{"compound": "[Mo(H3SiO4)(H2O)5]²⁺ in aqueous solution", "system": "octahedral, quartet, ligand bound by 1 O, protonated at O ×3; ligand, in any protonation state: silicate", "method": "ωB97M-V/SMD//B3LYP-D4 with no outer waters", "HOMO energy [eV]": -8.899, "LUMO energy (may be a diffuse state) [eV]": 0.298, "continuum solvation energy [kJ/mol]": -923.4, "dipole moment (about the center of mass) [D]": 15.09}
{"compound": "diamond cubic Si", "space_group": "Fd-3m", "system": "Au_Si-C_i pair, total spin moment of 0 μB in the -1 charge state and 1 μB in the -2 charge state", "method": "DFT (r2SCAN)", "remark": "the same atoms are lower as another defect; the spin is unsure; may be a broken-symmetry spin state; one charge would lose its carrier to a band; this method missed its lab check", "transition level above valence band (-1/-2) [eV]": 0.84, "transition level below conduction band (-1/-2) [eV]": -0.07}
{"compound": "amorphous Si2N2O slab with 1.7 NH2/nm², 3.4 OH/nm² and 3.4 NH/nm² on its surface", "system": "C atom (bonded to 2 H and 2 C; one of 2 alike) of intact adsorbed butanal, surface coverage 0.85 nm⁻²", "method": "PBEsol ΔSCF on r²SCAN+rVV10 geometries", "remark": "its lab check passed, but had no case like this; one small patch, and a learned potential made the glass; the surface is metastable, as it has a lower form", "core-level C 1s binding energy (from the vacuum level of the adsorbate-free surface, calibrated to one measured line) [eV]": 290.08}
{"compound": "oxygen interstitial close to the amorphous Al2O3/amorphous InGaZnO4 interface", "system": "6.0 Å into a-InGaZnO4 from interface 2, q = +2: 2 O neighbours, q = -2: 1 Ga + 3 In + 1 Zn neighbours", "method": "hybrid DFT (HSE06)", "remark": "one site in one model; includes a wider rearrangement of the stack; the defect moves or rebonds away from this site; not converged with the cell's size; this method missed its lab check; includes rebonding", "mass-weighted displacement ΔQ between the charge states (+2/0) [amu^½ Å]": 27.6}
{"compound": "In-Zn-O in the amorphous phase (In:Zn at. ratio 1:2)", "system": "O atom (bonded to 2 In and 2 Zn; 2.84 Å from the defect) at an O vacancy holding two H (charge +2; as one H on metal and a hydroxyl; the missing O was bonded to 2 In and 1 Zn; nearest metals Zn at 1.9 Å, In at 2.0 Å, In at 2.0 Å, In at 3.2 Å and Zn at 3.9 Å)", "method": "DFT (r2SCAN)", "remark": "not checked against measurements; a learned potential made the glass; without the cell's charged background, about 0.2 eV higher per unit of positive charge; with the core hole its sign may differ", "initial-state O 1s binding-energy shift (relative to its element's mean in the defect-free film) [eV]": 0.02, "initial-state O 1s binding-energy shift (relative to the same atom without the defect) [eV]": -0.08}
{"compound": "the reaction CH3C(CH2)CH3* → CH3C(CH2)CH2* + H* on Al/Cu-terminated θ-CuAl2(101)", "method": "optB88-vdW//rev-vdW-DF2", "remark": "not checked against measurements; the surface itself rearranges", "reaction energy (each species adsorbed separately) [eV]": 0.02}
{"compound": "fluorinated wurtzite ZnO(10-10), with 11.9 F per nm²", "system": "ligand transfer F* + CH3COOH → CH3COO* + HF, which hands CH3COO to a top Zn atom (originally bonded to 4 F and 1 O), 1.34 nm² cell", "method": "rev-vdW-DF2//r²SCAN+rVV10", "remark": "r2SCAN+rVV10 missed its lab check on barriers; a lower path may exist; the surface is metastable, as it has a lower form", "activation barrier (from the adsorbed state) [eV]": 0.53, "transition-state energy (relative to the separated reactants) [eV]": -0.49, "reverse barrier (from the adsorbed products) [eV]": 0.12, "overall barrier (largest rise from any state to a later one, desorption included) [eV]": 0.84}
{"compound": "a free-standing (100) film of 6 cation layers cut from rutile (P42/mnm) SnO2", "system": "2×1 cell, with 3 HF taken up on each face per 30 Å² cell", "method": "r²SCAN+rVV10", "remark": "not checked against measurements", "change from the bulk in the spacing between cation layers 1 and 2 (counted from the surface, mean of both faces) [%]": -0.5, "change from the bulk in the spacing between cation layers 2 and 3 (counted from the surface, mean of both faces) [%]": -0.1, "change from the bulk in the spacing between cation layers 3 and 4 (counted from the surface, mean of both faces) [%]": -0.1}
{"compound": "w-Zn0.67Mg0.33O with 4.17% Se on the anion sublattice", "system": "stress-free, single Zn32Mg16O46Se2 special quasirandom structure, collective polarization reversal through the hexagonal-BN-like intermediate", "method": "HSE06 on r²SCAN+rVV10 geometries", "calculated band gap (at the transition state) [eV]": 2.6}
{"compound": "clean (110) surface of molybdenum", "system": "gain peak (mostly the C-H stretch of CH bonded to two C and Ru) in the infrared difference spectrum (after less before, reacting groups only, field normal to the surface, 20 cm-1 line width) of the step RuCp2 → Ru(C5H5)* + C5H5*, cell area 1.1 nm²", "method": "r²SCAN+rVV10", "remark": "not checked against measurements; the product may have lower forms", "infrared intensity gained (per cell, as that of one line of the same height) [km/mol]": 2.2}
{"compound": "H interstitial near the interface of pseudomorphic Al0.5Ga0.5N with GaN(0001)", "system": "6.3 Å inside the Al0.5Ga0.5N layer from interface 1, the (0001) Ga-polar face of GaN meeting Al0.5Ga0.5N, binds 1 Ga + 1 N when charged +1 and 1 Al + 2 Ga when charged -1", "method": "HISS", "remark": "one site in one model; one charge is only metastable; the H stays a proton, with its electrons on the stack's own atoms; its depth differs with its charge; the same calculation in HSE06 missed its lab check", "transition level above valence band of GaN (+1/0) [eV]": 4.26}
{"compound": "O interstitial in amorphous In-Zn-O (In:Zn = 1:1)", "method": "hybrid DFT (HSE06)", "remark": "a learned potential made the glass; not checked against measurements; it may sooner change its charge at most sites; a lower hop is often missed; the sites that gave a value needn't be typical", "standard deviation over sites of the lowest single-hop barrier (charge -2, the spare oxide ion moves on) [eV]": 0.25}